According to DFT (LDA), the point defect Ni_Cu in Ba2Cu2SSe2 in C2/m, no. 12 (sublattice concentration 1/8) (remark: doubtful: it includes the strain energy of another functional's geometry) has a substitutional energy of 1.01 eV.